DFT results

r2SCAN with spin–orbit coupling predicts that holes in Bi2Si3O9 in P63/m has a maximum S²σ/τ at 300 K of 6.3 ×10¹⁰ W/(m K² s), a maximum S²σ/τ at 600 K of 16 ×10¹⁰ W/(m K² s) and a maximum S²σ/τ at 900 K of 22 ×10¹⁰ W/(m K² s).